{"compound": "reconstructed a-InGaZnO4 surface with OH", "system": "recoil ejection of Ga from the surface, kick along the outward normal to the Ga atom, which has 4 Ga-O bonds to the surface and lies 1.74 Å below the highest atom, 1.16 nm² cell at 0 K", "method": "PBEsol on r²SCAN geometries", "remark": "not checked against measurements; a learned potential made the glass", "frozen-atom removal energy (to take neutral Ga far away with every atom frozen) [eV]": 11.95}
{"compound": "a-HfO2 with each replaced O exchanged for 2 Cl, 5.0 per nm², starting from the bare surface", "system": "recoil ejection of HfCl4 from the surface, kick along the outward normal to the group HfCl4 as a whole with ligands that it shared with its neighbours, which has 1 Hf-O, 1 Hf-Cl and 1 Cl-Hf bonds to the surface and whose Hf lies 1.94 Å below the highest atom, 1.19 nm² cell at 0 K", "method": "PBEsol on r²SCAN geometries", "remark": "not checked against measurements; a learned potential made the glass", "frozen-atom removal energy (to take neutral HfCl4 far away with every atom frozen) [eV]": 3.71}
{"compound": "F-dosed single-layer MoS2, 2.9 F per nm²", "system": "recoil ejection of F from the surface, kick along the outward normal to the F atom, which has 1 F-Mo bond to the surface and is outermost, 1.40 nm² cell at 0 K", "method": "r²SCAN+rVV10 on r²SCAN geometries", "remark": "not checked against measurements", "frozen-atom removal energy (to take neutral F far away with every atom frozen) [eV]": 4.94}
{"compound": "initially bare MgO(100), then modified (O replaced by 2 F: 0.7 per nm²)", "system": "recoil ejection of F from the surface, kick along the outward normal to the F atom, which has 5 F-Mg bonds to the surface and lies 1.86 Å below the highest atom, 1.41 nm² cell at 0 K", "method": "DFT-r2SCAN", "remark": "not checked against measurements", "frozen-atom removal energy (to take neutral F far away with every atom frozen) [eV]": 7.54}
{"compound": "HF-modified (0.7 nm⁻²) reconstructed a-SiO2 surface with free OH", "system": "recoil ejection of F from the surface, kick along the outward normal to the F atom, which has 1 F-Si bond to the surface and is outermost, 1.45 nm² cell at 0 K", "method": "PBEsol on r²SCAN geometries", "remark": "not checked against measurements; a learned potential made the glass", "frozen-atom removal energy (to take neutral F far away with every atom frozen) [eV]": 7.39}
{"compound": "(0001) surface of β-Si3N4 bearing 6.0 OH and 6.0 NH per nm²", "system": "recoil ejection of H from the surface, kick along the outward normal to the H atom, which has 1 H-N bond to the surface and lies 0.69 Å below the highest atom, 1.50 nm² cell at 0 K", "method": "HSE06 on r²SCAN geometries", "remark": "not checked against measurements", "frozen-atom removal energy (to take neutral H far away with every atom frozen) [eV]": 4.97}
{"compound": "O/Al(110) at a coverage of 13.3 atoms/nm²", "system": "recoil ejection of O from the surface, kick along the outward normal to the O atom, which has 2 O-Al bonds to the surface and is outermost, 0.90 nm² cell at 0 K", "method": "r²SCAN+rVV10 on r²SCAN geometries", "remark": "the same calculation in r2SCAN missed its lab check on differences between elements' cohesive energies", "frozen-atom removal energy (to take neutral O far away with every atom frozen) [eV]": 9.03}
{"compound": "N/Mo(110) at a coverage of 4.8 atoms/nm²", "system": "recoil ejection of N from the surface, kick along the outward normal to the N atom, which has 3 N-Mo bonds to the surface and is outermost, 0.84 nm² cell at 0 K", "method": "r²SCAN+rVV10 on r²SCAN geometries", "remark": "the same calculation in r2SCAN missed its lab check on differences between elements' cohesive energies", "frozen-atom removal energy (to take neutral N far away with every atom frozen) [eV]": 7.26}